amorphous Al$_2$O$_3$ with 7.2 OH per 100 Å² of surface, reaction O-H* + MoO2Cl2 → O-MoO2Cl* + HCl at a full inhibitor layer of (diethylamino)trimethylsilane (bound by SiMe3(NEt2) + H* → SiC3H9* + C4H11N; 2.7 per nm²), surface cell area 1.11 nm², p = 10 Pa by transition-state theory on optB88-vdW//r²SCAN+rVV10 (remark: not checked against measurements; one patch of a glass that a learned potential made; the slab has a lower form; with estimated vibrations) -> activation energy of the reaction from the adsorbed state, from the local Arrhenius slope at 400 °C 0.74 eV, lg(k/s⁻¹) for the reaction starting from the adsorbed state, 400 °C 7.7, log10 k$_r$ (reverse reaction, k$_r$ in s⁻¹) at 400 °C 8.6, decadic logarithm of the reaction probability per incident molecule at 400 °C -5.9
MoO(O$_2$)$_3$²⁻ (aq), roughly pentagonal bipyramidal, singlet, ligand bound by 6 O; ligand, in any protonation state: peroxide by ωB97M-V/SMD//B3LYP-D4 with no outer waters -> lowest Wiberg bond order from Mo to the ligand's O 0.52, highest Wiberg bond order from Mo to the ligand's O 0.69, Wiberg bond index between molybdenum and the oxo oxygen 1.67